Ti₃AlC(001)/a-HfO₂/Ti₃AlC(001) stack, O atom (bonded to 1 Ti at 2.04 Å, 2 Hf at 2.12 to 2.20 Å and 1 La at 2.51 Å; bonded to the added La; 2.1 Å into the amorphous HfO2 from the electrode's outer plane) at La on Hf's site (2.7 Å into the amorphous HfO2 from the electrode's outer plane) in a stack
functional: DFT (r2SCAN)
remark: one small model of the interface; the stack's own moments are left out
Bader charge of O (ground state): -1.41 e
gain of electrons on the atom with a core hole (in the bands within about 1 eV of the Fermi level): -0.01

OH-terminated anatase TiO₂(001) (4.7 terminal OH nm⁻²), O atom (in C3H9O3Ti; bonded to C and Ti, and to Ti of the surface) of the adsorbed product of the step O-H* + Ti(OMe)4 → O-Ti(OMe)3* + MeOH, coverage 0.78 × 10¹⁴ cm⁻²
functional: r2SCAN on r2SCAN+rVV10 geometries
remark: the real surface's full reconstruction is left out; the product may have lower forms
Bader charge of O (ground state): -1.19 e
Bader charge of O (with the core hole, counting its charge): -0.73 e
adsorbate's gain of Bader electrons with the core hole (which overstates the charge transfer): 0.27

α-quartz silicon dioxide, nearest-neighbor Naᵢ–Hf_{Si} pair, charge +1, atom: O with 1 Si at 1.62 Å, 1 Hf at 1.96 Å and 1 Na at 2.48 Å, 2.0 Å from the defect
functional: DFT (r2SCAN)
Bader charge of O (ground state): -1.48 e
change in the Bader charge of O (from the perfect crystal): 0.15 e

amorphous InGaZnO4 with 6.9 OH per nm², surface O atom (bonded to Ga and In, and to Sn of the adsorbate; 0.3 Å below the adsorbate-free surface's top heavy atom) beside the adsorbed product of the step O-Sn(NMe2)3* + H2O → O-Sn(NMe2)2(OH)* + HNMe2 (earlier: Sn(NMe2)4 binds at O-H and loses NMe2 as HNMe2), coverage 0.86 per nm²
functional: r2SCAN on r2SCAN+rVV10 geometries
remark: one small patch, and a learned potential made the glass; the surface is metastable, as it has a lower form; the product may have lower forms
Bader charge of O (ground state): -1.26 e
Bader charge of O (with the core hole, counting its charge): -0.78 e

bare h-La₂O₃(0001), surface O atom (bonded to 4 La; 0.8 Å below the adsorbate-free surface's top heavy atom) beside reacted HF (split into F (on La) and H (on O)), coverage 0.83 × 10¹⁴ cm⁻²
functional: r2SCAN on r2SCAN+rVV10 geometries
remark: other products may be lower
Bader charge of O (ground state): -1.36 e

(10-10) surface of GaN with one NH₂ group bound to each outermost gallium atom and one hydrogen atom to each outermost nitrogen atom, O atom (bonded to N and Ga of the surface; accepting an H bond from N) of reacted atomic O (turned into H2NO (with NH2 from the slab, on Ga)), coverage 1.01 × 10¹⁴ cm⁻²
functional: r2SCAN on r2SCAN+rVV10 geometries
remark: other products may be lower
Bader charge of O (ground state): -0.84 e
Bader charge of O (with the core hole, counting its charge): -0.47 e
adsorbate's gain of Bader electrons with the core hole (which overstates the charge transfer): 0.63

fluorinated (-111) surface of monoclinic HfO₂ with 18.3 F atoms per nm², O atom (bonded to 2 O) of intact adsorbed O3, coverage 0.76 × 10¹⁴ cm⁻²
functional: r2SCAN on r2SCAN+rVV10 geometries
remark: the surface is metastable, as it has a lower form; less sure, as electrons probably drifted into a level that the hole pulls down
Bader charge of O (with the core hole, counting its charge): 0.14 e
adsorbate's gain of Bader electrons with the core hole (which overstates the charge transfer): 0.72

hydroxylated monoclinic ZrO₂(001) surface (7.5 bridging OH/nm²), surface O atom (bonded to H and 2 Zr, and to Ti of the adsorbate; 0.1 Å above the adsorbate-free surface's top heavy atom) beside the adsorbed product of the step O-H* + Ti(OiPr)4 → O-Ti(OiPr)3* + iPrOH, coverage 0.93 × 10¹⁴ cm⁻²
functional: r2SCAN on r2SCAN+rVV10 geometries
remark: the product may have lower forms
Bader charge of O (ground state): -1.35 e
Bader charge of O (with the core hole, counting its charge): -0.86 e

β-Ga2O3 in C2/m, In on Ga's site next to Mg on Ga's site, charge -1, on the Ga site with 6 O at 1.94 to 2.07 Å, atom: O with 2 Ga at 1.84 to 2.01 Å, 1 Mg at 2.07 Å and 1 In at 2.17 Å, 2.1 Å from the defect
functional: DFT (r2SCAN)
Bader charge of O (ground state): -1.35 e
change in the Bader charge of O (from the perfect crystal): -0.04 e

hydroxylated wurtzite ZnO(0001), with 5.6 bridging OH per nm², surface O atom (bonded to Zn, and to In of the adsorbate; accepting an H bond from O; 0.6 Å above the adsorbate-free surface's top heavy atom) beside the adsorbed product of the step O-In(NMe2)2* + H2O → O-In(NMe2)(OH)* + HNMe2 (earlier: In(NMe2)3 monomer binds at O-H and loses NMe2 as HNMe2), coverage 0.92 per nm²
functional: r2SCAN on r2SCAN+rVV10 geometries
remark: the slab has an unscreened polarization field; the product may have lower forms
Bader charge of O (ground state): -1.23 e
Bader charge of O (with the core hole, counting its charge): -0.77 e

alpha-aluminium oxide, nearest-neighbor La_{Al}–C_{O} pair, charge 0, atom: O with 1 C at 1.71 Å and 4 Al at 1.83 to 2.20 Å, 1.7 Å from the defect
functional: DFT (r2SCAN)
Bader charge of O (ground state): -1.41 e
change in the Bader charge of O (from the perfect crystal): 0.26 e

ordered Hf₀.₅Zr₀.₅O₂ in No. 7, nearest-neighbor Y_{Zr}–Ti_{Hf} pair, polar orthorhombic phase, alternating Hf/Zr (001) layers, charge state -1
functional: DFT (r2SCAN)
Bader charge of O (one atom 0.9 Å from the defect's centre): -1.25 e
Bader charge of O (one atom 2.1 Å from the defect's centre): -1.25 e
Bader charge of O (one atom 2.2 Å from the defect's centre): -1.32 e
Bader charge of O (one atom 2.6 Å from the defect's centre): -1.31 e
Bader charge of O (one atom 2.7 Å from the defect's centre): -1.29 e
Bader charge of O (one atom 2.8 Å from the defect's centre): -1.34 e

W(110) with one threefold-site O atom per two top-layer W atoms (2×1 periodicity), O atom (in ClMoO2; bonded to Mo, and to W of the surface) of reacted MoO2Cl2 (split into ClMoO2 (on W) and Cl (on W)), coverage 0.88 × 10¹⁴ cm⁻²
functional: r2SCAN on r2SCAN+rVV10 geometries
remark: other products may be lower
Bader charge of O (ground state): -0.87 e
Bader charge of O (with the core hole, counting its charge): -0.63 e
adsorbate's gain of Bader electrons with the core hole (which overstates the charge transfer): 0.88

bixbyite yttrium(III) oxide, nearest-neighbor v_{Y}–Hf_{Y} pair, charge -2, on the Y site with 6 O at 2.28 Å and the Y site with 6 O at 2.25 to 2.33 Å, atom: O with 1 Hf at 2.07 Å, 2 Y at 2.18 to 2.19 Å and 1 O at 2.69 Å, 2.1 Å from the defect
functional: DFT (r2SCAN)
Bader charge of O (ground state): -1.39 e
change in the Bader charge of O (from the perfect crystal): 0.08 e

aluminum nitride, nearest-neighbor O_{N}–Be_{Al} pair, charge 0, atom: O with 3 Al at 1.84 to 1.86 Å, part of the defect
functional: DFT (r2SCAN)
Bader charge of O (ground state): -1.70 e

amorphous Ta₂O₅ with 4.7 OH groups/nm², surface O atom (bonded to 2 Ta, and to Ti of the adsorbate; 1.8 Å below the adsorbate-free surface's top heavy atom) beside the adsorbed product of the step O-H* + Ti(OiPr)4 → O-Ti(OiPr)3* + iPrOH, coverage 0.79 × 10¹⁴ cm⁻²
functional: r2SCAN on r2SCAN+rVV10 geometries
remark: one small patch, and a learned potential made the glass; the surface is metastable, as it has a lower form; the product may have lower forms
Bader charge of O (ground state): -1.25 e
Bader charge of O (with the core hole, counting its charge): -0.78 e